Q: What does LDA give for tantalum arsenide in I41md, tetragonal (-2.25% biaxial strain in the (001) plane, other dimensions held)?
A: The E_strain is 29.15 meV/atom and the mean in-plane stress σ∥ (positive = tensile) is -12.44 GPa.